DFT results

We ran DFT-r2SCAN on AlGe2O5(OH) [P-1, #2] and found that its net moment is 0.00 μB per atom.
We ran r²SCAN+rVV10 on BiZnO2I [P4mm, #99] and found that its volume is 20.4 Å³ per atom.
We ran DFT-PBE on MnHf2O6 [P42/mnm, #136] and found that its net moment is 0.00 μB per atom.
When Zn4TlP3 [P4/mmm, #123] is calculated with DFT-r2SCAN, the density is 5.83 g/cm³ and the cohesive energy is 2.45 eV/atom.
We ran DFT-r2SCAN on LaAlF6 [R-3m, #166] and found that its density is 5.04 g/cm³ and its cohesive energy is 5.75 eV/atom.
We ran DFT-r2SCAN on Li3MgNi4O8 [P2/m] (remark: the magnetic order is undecided) and found that its net moment is 0.31 μB per atom.
When CoMn3Te4 [P-42m, #111] is calculated with r²SCAN+rVV10 (remark: the magnetic order is undecided), the largest atomic moment is 4.22 μB and the magnetisation is 0.00 T.
When BiNbO4 [Pnc2] is calculated with DFT-r2SCAN, the net moment is 0.00 μB per atom.
We ran DFT-HSE06 on MgPuO2(OH)4·2H2O [P-1, #2] and found that its computed least direct gap is 3.34 eV and its density is 4.43 g/cm³.
We ran r²SCAN+rVV10 on ordered Hg0.5Cd0.5Se [I-42d, #122] and found that its bulk modulus is 54 GPa.
We ran DFT-HSE06 on NaFeS2 [Cm, #8] and found that its computed band gap is 1.96 eV.
When La3Au3Bi4 [I-43d] is calculated with DFT-r2SCAN, the density is 10.90 g/cm³, the energy above competing phases is -78 meV/atom and the cohesive energy is 4.06 eV/atom.
When Ba2NiSb2 [Ibam, #72] is calculated with r²SCAN+rVV10, the energy of formation is -0.87 eV per atom.
We ran r²SCAN+rVV10 on Tl2AgCuTe2 [P4/nmm, #129] and found that its energy of formation is -0.18 eV per atom.
When Li2In2SiTe6 [Cc] is calculated with r²SCANh, the computed band gap is 1.61 eV.
When TlMnO3 [Pnma, #62] is calculated with DFT-r2SCAN, the net moment is 0.78 μB per atom.